First-principles data

formula	system	method	remark	average number of cation neighbors of N	avg. bond length (N) [Å]	average q_Bader(N) [e]	shortest distance from O vacancy to N [Å]	nearest-neighbor N–N distance [Å]	change in bond vectors far from the dopant atoms (mean) [Å]
slab model of the monoclinic ZrO2 (111) surface (P21/c, free-standing, 6 cation layers)	bare, doped with 2 N for O and 1 O vacancy per 49 Å² cell, dopants in the middle layers	r2SCAN+rVV10	not checked against measurements	4	2.165	-1.71	2.24	3.82	0.04